DFT results

PBEsol gives millerite (NiS) in R3m (+1% biaxial strain in the (0001) plane) a strain perpendicular to the (0001) plane of -0.759 %.
PBE gives GaAlN2 in P3m1 (-0.5% biaxial strain in the (0001) plane) a strain perpendicular to the (0001) plane of 0.237 %.